{"formula": "orthorhombic ordered LaSe0.75S0.25", "sg": "No. 65", "xc": "r2SCAN+rVV10", "interband ε2 (0.5 eV)": 70, "interband ε2 (0.75 eV)": 20, "interband ε2 (1 eV)": 8.0, "interband ε2 (1.25 eV)": 3.8, "interband ε2 (1.5 eV)": 2.9, "interband ε2 (2 eV)": 2.0}
{"formula": "nitronium nitrate (dinitrogen pentoxide)", "xc": "r2SCAN+rVV10", "gap slope with pressure [meV/GPa]": 97.8, "calculated gap slope with log volume [eV]": -2.49, "calculated least direct gap slope with log volume [eV]": -2.76, "hydrostatic bulk modulus [GPa]": 25.4}
{"formula": "rhombohedral RbMn2PuCl8", "sg": "No. 155", "xc": "r2SCAN+U+rVV10", "sizes of spin moments (with spin-orbit coupling, Mn) [μB]": 4.26, "sizes of spin moments (with spin-orbit coupling, Pu) [μB]": 4.60, "net spin moment (with spin-orbit coupling) [μB per formula unit]": 14.87}
{"formula": "orthorhombic ZrI2Br", "sg": "No. 63", "xc": "r2SCAN+rVV10", "mean Bader basin volume (Zr) [Å³]": 14.8, "mean Bader basin volume (I) [Å³]": 45.8, "mean Bader basin volume (Br) [Å³]": 37.0}